Computed values

compound & case & theory & remark & thermochemical threshold E$_{th}$(0 K) [eV] \\
\hline
gas-phase dissociative electron attachment e⁻ + Co(vtms)(CO)(NO) → Co(CO)(NO)⁻ + SiMe3(vinyl) & vtms: vinyltrimethylsilane & PBE0-D3(BJ)//ωB97X-D3(BJ) & not checked against measurements & 0.06 \\
gas-phase dissociative electron attachment e⁻ + LaCl3(SMe2) → LaCl2(SMe2) + Cl⁻ & - & CCSD(T)//ωB97X-D3(BJ) & not checked against measurements & 2.02 \\
gas-phase ion-pair formation e⁻ + MnEt(CO)4 → Mn(CO)4⁻ + C2H5⁺ + e⁻ & - & PBE0-D3(BJ)//ωB97X-D3(BJ) & not checked against measurements & 8.40 \\
gas-phase dissociative ionization e⁻ + TeCl(OSiMe3) → Te(OSiMe3)⁺ + Cl + 2 e⁻ & - & B2GP-PLYP-D3(BJ)//ωB97X-D3(BJ) & not checked against measurements & 10.47 \\
the gas-phase dissociative ionization e⁻ + ZnMe(iBu) → ZnMe + iBu⁺ (rearranged) + 2 e⁻ & - & CCSD(T)//ωB97X-D3(BJ) & not checked against measurements & 9.74 \\
gas-phase dissociative ionization e⁻ + ScEt2(OH) → ScEt(OH)⁺ + C2H5 + 2 e⁻ & - & CCSD(T)//ωB97X-D3(BJ) & not checked against measurements & 8.58 \\
gas-phase dissociative ionization e⁻ + BCpMe2 → BMe2 + Cp⁺ + 2 e⁻ & - & CCSD(T)//ωB97X-D3(BJ) & not checked against measurements & 12.10 \\
gas-phase ion-pair formation e⁻ + Rh(iPr-amd)(C2H4) → Rh(C2H4)⁺ + iPr-amd⁻ + e⁻ & iPr-amd: N,N'-diisopropylacetamidinato & ωB97M-V//ωB97X-D3(BJ) & not checked against measurements & 8.26 \\
gas-phase dissociative electron attachment e⁻ + As(NH2)(NHtBu)2 → As(NH2)(NHtBu) + NHtBu⁻ & - & ωB97M-V//ωB97X-D3(BJ) & not checked against measurements & 2.04 \\
dissociative attachment process e + SnCl$_3$(NSi$_2$H$_6$) → Cl + SnCl$_2$(NSi$_2$H$_6$)⁻ in the gas phase & - & CCSD(T)//ωB97X-D3(BJ) & not checked against measurements & -0.29 \\
gas-phase dissociative electron attachment e⁻ + LaCl2(OSiMe3) → LaCl2 + OSiMe3⁻ & - & CCSD(T)//ωB97X-D3(BJ) & not checked against measurements & 2.82 \\
gas-phase dissociative ionization e⁻ + TiCp(OH)2 → Ti(OH)2 + Cp⁺ + 2 e⁻ & - & CCSD(T)//ωB97X-D3(BJ) & not checked against measurements & 12.62 \\
the gas-phase dissociative ionization e⁻ + Co(CF3)(CO)3 → Co(CF3)(CO)2 + CO⁺ + 2 e⁻ & - & r2SCAN-D4//ωB97X-D3(BJ) & not checked against measurements; a ground state's spin is unsure & 15.48 \\
the gas-phase dissociative ionization e⁻ + YCl2(NiPr2) → YCl(NiPr2) + Cl⁺ + 2 e⁻ & - & PBE0-D3(BJ)//ωB97X-D3(BJ) & not checked against measurements & 18.37 \\
gas-phase dissociative ionization e⁻ + Ru(vtms)(CO)4 → Ru(CO)4⁺ + SiMe3(vinyl) + 2 e⁻ & vtms: vinyltrimethylsilane & B2GP-PLYP-D3(BJ)//ωB97X-D3(BJ) & not checked against measurements & 9.17 \\
gas-phase dissociative ionization e⁻ + WO2(NEt2)2 → WO2(NEt2)⁺ (rearranged) + NEt2 + 2 e⁻ & - & PBE0-D3(BJ)//ωB97X-D3(BJ) & not checked against measurements & 11.65 \\